Computed values

B5P2AsSb2 [P1], P1 order with 56% unlike pairs; DFT (LDA); electron effective mass 0.29 m_0